With r2SCAN meta-GGA, we obtain for tetragonal Nb₂Ga₅Ge in No. 115 a formation energy of -0.24 eV per atom.